{"formula": "(101)-oriented tetragonal U3Si surface", "case": "d_slab = 4.8 Å", "xc": "HSE06", "remark": "doubtful: it includes the strain energy of another functional's geometry", "E_surf [J m-2]": 1.67}
{"formula": "(010)-oriented ordered Cs0.5Rb0.5PbBi surface", "sg": "Imm2", "case": "d_slab = 7.0 Å", "xc": "PBEsol", "E_surf [J m-2]": 0.21}
{"formula": "(010)-oriented monoclinic Cu2SiS3 surface", "sg": "Cc", "case": "d_slab = 11.0 Å", "xc": "HSE06", "remark": "doubtful: it includes the strain energy of another functional's geometry", "E_surf [J m-2]": 0.45}
{"formula": "(101)-oriented Nb4BSi surface", "sg": "P4/mcc", "case": "d_slab = 3.8 Å", "xc": "r2SCAN", "E_surf [J m-2]": 2.61}
{"formula": "scandium telluride (Sc2Te3)", "sg": "R-3", "case": "(11-20) slab, d_slab = 3.5 Å", "xc": "r2SCAN", "E_surf [J m-2]": 0.63}
{"formula": "(10-10)-oriented intermetallic CaZnIn surface", "sg": "P-62m", "case": "d_slab = 18.8 Å", "xc": "MACE-MPA-0 (machine-learned potential)", "E_surf [J m-2]": 0.69}
{"formula": "(001)-oriented intermetallic CoCu8 surface", "sg": "I4/mmm", "case": "d_slab = 5.3 Å", "xc": "HSE12s", "remark": "doubtful: it includes the strain energy of another functional's geometry", "E_surf [J m-2]": 1.32}
{"formula": "(110)-oriented intermetallic MgNbRuAl surface", "sg": "F-43m", "case": "d_slab = 17.7 Å", "xc": "WC", "remark": "doubtful: it includes the strain energy of another functional's geometry", "E_surf [J m-2]": 2.00}
{"formula": "(110)-oriented ordered W0.5Mo0.5Pt2 surface", "sg": "P4/mmm", "case": "d_slab = 5.8 Å", "xc": "HISS+SOC", "remark": "doubtful: it includes the strain energy of another functional's geometry", "E_surf [J m-2]": 2.92}
{"formula": "(10-10)-oriented Pt3SeTe5 surface", "sg": "P31m", "case": "d_slab = 6.0 Å", "xc": "PET-OMAD-S (machine-learned potential)", "E_surf [J m-2]": 0.85}
{"formula": "zirconium tantalum oxide (ZrTaO4)", "sg": "P21/c", "case": "(001) slab, d_slab = 5.3 Å", "xc": "HSE06", "remark": "doubtful: it includes the strain energy of another functional's geometry", "E_surf [J m-2]": 1.13}
{"formula": "yttrium scandium antimonide (Y4ScSb5)", "sg": "I4/m", "case": "(100) slab, d_slab = 14.4 Å", "xc": "r2SCAN", "E_surf [J m-2]": 0.82}
{"formula": "titanium niobium nitride (Ti2Nb3N5)", "sg": "I4/mmm", "case": "(110) slab, d_slab = 8.6 Å", "xc": "r2SCAN", "E_surf [J m-2]": 1.29}
{"formula": "zinc vanadium oxide (ZnVO3)", "sg": "P-1", "case": "(001) slab, d_slab = 19.9 Å", "xc": "r2SCAN", "E_surf [J m-2]": 0.56}
{"formula": "LaCrF6", "sg": "Fm-3m", "case": "(001) surface, 8.4 Å film", "xc": "PBEsol+U", "E_surf [J m-2]": 0.55}
{"formula": "scandium nickel silicide (Sc2Ni2Si)", "sg": "C2/c", "case": "(010) slab, d_slab = 5.0 Å", "xc": "PBEsol", "E_surf [J m-2]": 1.86}
{"formula": "(010)-oriented intermetallic FeNi5 surface", "sg": "Cmmm", "case": "d_slab = 15.6 Å", "xc": "r2SCAN", "remark": "doubtful: it includes the strain energy of another functional's geometry", "E_surf [J m-2]": 2.50}
{"formula": "(100)-oriented orthorhombic LaS2 surface", "case": "d_slab = 8.0 Å", "xc": "r2SCAN", "E_surf [J m-2]": 0.60}
{"formula": "(010)-oriented InGa2P2Sb surface", "sg": "Cm", "case": "d_slab = 6.2 Å", "xc": "SCAN+rVV10", "remark": "doubtful: it includes the strain energy of another functional's geometry", "E_surf [J m-2]": 0.80}
{"formula": "(001)-oriented In2SnBr2I2 surface", "sg": "C2/m", "case": "d_slab = 15.0 Å", "xc": "PBEsol", "E_surf [J m-2]": 0.15}
{"formula": "hafnium tungsten carbide (Hf3WC4)", "sg": "C2/m", "case": "(010) slab, d_slab = 8.0 Å", "xc": "HSE06", "remark": "doubtful: it includes the strain energy of another functional's geometry", "E_surf [J m-2]": 3.36}
{"formula": "copper hafnium sulfide (Cu2HfS3)", "sg": "P21/m", "case": "(100) slab, d_slab = 18.1 Å", "xc": "rev-vdW-DF2", "remark": "doubtful: it includes the strain energy of another functional's geometry", "E_surf [J m-2]": 0.43}
{"formula": "ScZrZn2", "sg": "Fm-3m", "case": "(110) surface, 7.0 Å film", "xc": "HSE06", "remark": "doubtful: it includes the strain energy of another functional's geometry", "E_surf [J m-2]": 1.59}
{"formula": "lanthanum indium germanide (La2InGe)", "sg": "Amm2", "case": "(010) slab, d_slab = 4.6 Å", "xc": "HSEsol", "remark": "doubtful: it includes the strain energy of another functional's geometry", "E_surf [J m-2]": 1.11}
{"formula": "hafnium titanium chromium carbide (Hf2TiCrC4)", "sg": "C2/m", "case": "(010) slab, d_slab = 4.7 Å", "xc": "PBEsol", "E_surf [J m-2]": 3.39}
{"formula": "(010)-oriented Sc3AsTe3 surface", "sg": "P21/m", "case": "d_slab = 7.9 Å", "xc": "PBEsol", "E_surf [J m-2]": 0.78}
{"formula": "(110)-oriented intermetallic Ta3Ru surface", "sg": "Fm-3m", "case": "d_slab = 6.8 Å", "xc": "r2SCAN", "E_surf [J m-2]": 2.82}
{"formula": "beryllium zinc sulfide (BeZnS2)", "sg": "Pmn21", "case": "(100) slab, d_slab = 10.8 Å", "xc": "PBEsol", "E_surf [J m-2]": 0.58}
{"formula": "yttrium carbide (Y2C)", "sg": "P-3m1", "case": "(11-20) slab, d_slab = 8.9 Å", "xc": "HSE06", "remark": "doubtful: it includes the strain energy of another functional's geometry", "E_surf [J m-2]": 1.27}
{"formula": "(100)-oriented intermetallic CaGa2Al2 surface", "sg": "P4/nmm", "case": "d_slab = 8.6 Å", "xc": "HSE06", "remark": "doubtful: it includes the strain energy of another functional's geometry", "E_surf [J m-2]": 0.80}
{"formula": "potassium lithium sulfide (KLiS)", "sg": "P63/mmc", "case": "(11-20) slab, d_slab = 10.4 Å", "xc": "WC", "remark": "doubtful: it includes the strain energy of another functional's geometry", "E_surf [J m-2]": 0.50}
{"formula": "(010)-oriented Cs2Cd2OSe2 surface", "sg": "C2/m", "case": "d_slab = 10.8 Å", "xc": "SevenNet-0+D3(BJ) (machine-learned potential)", "E_surf [J m-2]": 0.40}